We ran r²SCAN on neutral Fe on the Ga site (next to 5 Fe, 5 Ga and 2 Sc) in ScFe5Ga7 (Imm2) (pure-element reservoirs, 26-atom supercell) and found that its energy of formation is 0.29 eV.
We ran BEEF-vdW on neutral interstitial B in NbPt3Ni8 (P3m1) (pure-element reservoirs, 36-atom supercell) (remark: doubtful: it includes the strain energy of another functional's geometry) and found that its energy of formation is 0.98 eV.
We ran r2SCAN+D3(BJ) on a neutral S-site vacancy (site 7 of 7) in TiMo3S7Se (Pm) (pure-element reservoirs, 24-atom supercell) and found that its energy of formation is 3.51 eV.
When neutral W on the Pt site in WCoPt (Imm2) (pure-element reservoirs, 27-atom supercell) is calculated with HSE06 (remark: doubtful: it includes the strain energy of another functional's geometry), the energy of formation is 1.53 eV.
We ran PET-OMat-S+D3(BJ) (machine-learned potential) on a neutral Hg-on-Te antisite in HgTeSe2 (C2/m) (36-atom cell, from the pure elements) and found that its energy of formation is 0.07 eV.
We ran PBEsol on a neutral Sn-site vacancy (site 2 of 6) in Sn3Ge3Si (Imm2) (pure-element reservoirs, 28-atom supercell) (remark: doubtful: a label or description may not fit the structure that was computed) and found that its energy of formation is 1.74 eV.
When a neutral Ga-site vacancy (site 3 of 4) in Ga4Al4P7As (R3m) (pure-element reservoirs, 48-atom supercell) is calculated with PET-OMat-S (machine-learned potential), the energy of formation is 4.30 eV.
We ran mBEEF on neutral Si on the Cd site (site 1 of 2) in Cd4GeSiO8 (P2/m) (pure-element reservoirs, 28-atom supercell) (remark: doubtful: it includes the strain energy of another functional's geometry) and found that its energy of formation is 0.45 eV.
When neutral Au on the Pd site in Zr4PdAu (P4/mmm) (pure-element reservoirs, 24-atom supercell) is calculated with PET-MAD-S 1.6 (machine-learned potential), the energy of formation is 0.11 eV.
We ran TM on a neutral Sc self-interstitial in Sc2AuGa3 (P3m1) (pure-element reservoirs, 36-atom supercell) (remark: doubtful: it includes the strain energy of another functional's geometry) and found that its energy of formation is 1.59 eV.
We ran r2SCAN+rVV10 on a neutral Fe-site vacancy (site 3 of 6) in MnFe14Ga (Cmmm) (pure-element reservoirs, 32-atom supercell) (remark: doubtful: it includes the strain energy of another functional's geometry) and found that its energy of formation is 1.64 eV.
When neutral interstitial O in BaHSI (P63mc) (pure-element reservoirs, 32-atom supercell) is calculated with PBEsol, the energy of formation is -1.18 eV.
We ran LDA on a neutral N-site vacancy (site 4 of 4) in Sc2InN3 (Pmmm) (pure-element reservoirs, 48-atom supercell) (remark: doubtful: it includes the strain energy of another functional's geometry) and found that its energy of formation is 4.39 eV.
We ran SevenNet-0 (machine-learned potential) on a neutral H interstitial in KNiIrCl6 (P312) (27-atom cell, from the pure elements) and found that its energy of formation is 0.52 eV.
We ran rev-vdW-DF2 on neutral interstitial C in Y4GeBiSe2 (P2/m) (pure-element reservoirs, 32-atom supercell) (remark: doubtful: it includes the strain energy of another functional's geometry) and found that its energy of formation is 2.06 eV.
We ran LDA on a neutral Zr-site vacancy (site 2 of 2) in ZrMoN2 (R-3) (pure-element reservoirs, 48-atom supercell) (remark: doubtful: it includes the strain energy of another functional's geometry) and found that its energy of formation is 5.36 eV.